Simulation summary

Task: estimate the r2SCAN+rVV10 result for a loss peak (mostly the O-H stretch of weakly hydrogen-bonded OH bonded to Si; the higher in wavenumber of 2 such) in the infrared difference spectrum (after less before, reacting groups only, field normal to the surface, 20 cm-1 line width) of the step O-H* + RuCp2 → O-Ru(C5H5)* + CpH on OH-terminated α-cristobalite SiO$_{2}$(101) with 4.9 single Si-OH groups per nm² (1.6 nm² surface cell) (remark: not checked against measurements; the product may have lower forms).
Answer: infrared intensity lost (per cell, as that of one line of the same height) 7.6 km/mol